Nb1 S4 Te1 in C2/m, No. 12 by rVV10 → mean density of states in a window of roughly ±0.4 eV centred on E<sub>F</sub> 0.527 states/eV per atom, highest phonon frequency at q = 0 for the cell used in the calculation 300.1 1/cm
Hf<sub>4</sub>Sn<sub>2</sub>Bi<sub>3</sub>Sb<sub>3</sub> (hafnium tin bismuth antimonide) in Fmm2, No. 42 by r2SCAN+SOC → mean density of states in a window of roughly ±0.4 eV centred on E<sub>F</sub> 0.362 states/eV per atom, mixing enthalpy with respect to P-4m2 Hf<sub>2</sub>SnSb<sub>3</sub> and P-4m2 Hf<sub>2</sub>SnBi<sub>3</sub> 33.20 meV atom⁻¹
MgZn5Te6 in P-31m by LDA (VWN) → mean density of states in a window of roughly ±0.4 eV centred on E<sub>F</sub> 0.361 states/eV per atom
LaPtAs (lanthanum platinum arsenide) in Cmcm, No. 63 by HSE06 → mean density of states in a window of roughly ±0.4 eV centred on E<sub>F</sub> 0.258 states/eV per atom
Al1 As1 B5 P5 in Pm, No. 6, -1% uniaxial strain along [010] by LDA → mean density of states in a window of roughly ±0.4 eV centred on E<sub>F</sub> 0.079 states/eV per atom
Pb<sub>3</sub>W<sub>2</sub>N<sub>6</sub> (lead tungsten nitride) in I4/mmm, No. 139 by HSE06 → mean density of states in a window of roughly ±0.4 eV centred on E<sub>F</sub> 0.068 states/eV per atom
intermetallic Y<sub>6</sub>Zn<sub>4</sub>GaSn in C2/m, No. 12 by r2SCAN+SOC → mean density of states in a window of roughly ±0.4 eV centred on E<sub>F</sub> 0.582 states/eV per atom
ordered PbSe<sub>1.5</sub>S<sub>0.5</sub> in R-3m, No. 166 by rSCAN → mean density of states in a window of roughly ±0.4 eV centred on E<sub>F</sub> 0.580 states/eV per atom
ZrIrSi in Pnma by HLE17 → mean density of states in a window of roughly ±0.4 eV centred on E<sub>F</sub> 0.616 states/eV per atom
Pt2 S1 Se4 Ta1 Te1 in Cm, No. 8 by HSE06+D3(BJ) → mean density of states in a window of roughly ±0.4 eV centred on E<sub>F</sub> 0.206 states/eV per atom, mixing enthalpy with respect to Cm TaPt<sub>2</sub>Se<sub>5</sub>Te and Cm TaPt<sub>2</sub>S<sub>5</sub>Te 5.042 meV atom⁻¹
intermetallic Ca<sub>2</sub>La<sub>2</sub>Ru in P4/mmm, No. 123 by PBEsol → mean density of states in a window of roughly ±0.4 eV centred on E<sub>F</sub> 0.956 states/eV per atom
Ba<sub>4</sub>Ga<sub>3</sub>Si<sub>5</sub> (barium gallium silicide) in P3m1, No. 156 by HSE06 → mean density of states in a window of roughly ±0.4 eV centred on E<sub>F</sub> 0.327 states/eV per atom, highest phonon frequency at q = 0 for the cell used in the calculation 396.2 1/cm, mixing enthalpy with respect to P-3m1 BaSi<sub>2</sub> and P-3m1 BaGa<sub>2</sub> -33.38 meV atom⁻¹
CsCl-type LaIn by MS1 → mean density of states in a window of roughly ±0.4 eV centred on E<sub>F</sub> 0.668 states/eV per atom
S1 Se1 Ta1 in P2/m, No. 10 by SCAN+rVV10 → mean density of states in a window of roughly ±0.4 eV centred on E<sub>F</sub> 0.442 states/eV per atom
intermetallic NbAu<sub>5</sub> in P2/m, No. 10 by PBEsol → mean density of states in a window of roughly ±0.4 eV centred on E<sub>F</sub> 0.781 states/eV per atom
TaNbAgCl<sub>12</sub> (tantalum niobium silver chloride) in P1, No. 1 by rVV10 (remark: doubtful: the average over energy may be far from the value at the Fermi level itself, and can even change the other way) → mean density of states in a window of roughly ±0.4 eV centred on E<sub>F</sub> 0.246 states/eV per atom
Cd3 Cu3 S2 Se4 in P-3m1, No. 164 by PBEsol (remark: doubtful) → mean density of states in a window of roughly ±0.4 eV centred on E<sub>F</sub> 0.360 states/eV per atom
Y2Pt2Cd in C2/m by r2SCAN+SOC → mean density of states in a window of roughly ±0.4 eV centred on E<sub>F</sub> 0.561 states/eV per atom
Rh10NiPt in I4/mmm by r2SCAN → mean density of states in a window of roughly ±0.4 eV centred on E<sub>F</sub> 1.312 states/eV per atom, DOS spin polarization near E<sub>F</sub> -3.00 %, highest phonon frequency at q = 0 for the cell used in the calculation 231.2 1/cm, maximum site-projected spin moment 0.988 μB, mixing enthalpy with respect to P4/mmm Rh<sub>5</sub>Pt and P4/mmm Rh<sub>5</sub>Ni -12.54 meV atom⁻¹
Nb<sub>2</sub>TiSnS<sub>8</sub> (niobium titanium tin sulfide) in P-1, No. 2, +3% uniaxial strain along [001], other dimensions held by rev-vdW-DF2 → mean density of states in a window of roughly ±0.4 eV centred on E<sub>F</sub> 0.424 states/eV per atom
La<sub>2</sub>YFe<sub>3</sub>Si<sub>6</sub> (lanthanum yttrium iron silicide) in C2/m, No. 12, +3.38% shear strain between [100] and [010] by r2SCAN → mean density of states in a window of roughly ±0.4 eV centred on E<sub>F</sub> 0.701 states/eV per atom, elastic strain energy 3.995 meV atom⁻¹, shear stress σ<sub>s</sub> 2.214 GPa
intermetallic TaOsRh<sub>2</sub> in C2/m, No. 12 by LAK → mean density of states in a window of roughly ±0.4 eV centred on E<sub>F</sub> 0.629 states/eV per atom
intermetallic HfZr<sub>4</sub>Cu in P4/mmm, No. 123 by HSE06 → mean density of states in a window of roughly ±0.4 eV centred on E<sub>F</sub> 0.878 states/eV per atom
Mn<sub>6</sub>AlGa<sub>2</sub>Si<sub>3</sub> (manganese aluminum gallium silicide) in Immm, No. 71 by PBEsol → mean density of states in a window of roughly ±0.4 eV centred on E<sub>F</sub> 0.631 states/eV per atom, DOS spin polarization near E<sub>F</sub> -43.10 %, Hill shear modulus 70.31 GPa, polycrystalline Young's modulus (Hill) 186.2 GPa, highest phonon frequency at q = 0 for the cell used in the calculation 373.6 1/cm, maximum site-projected spin moment 2.025 μB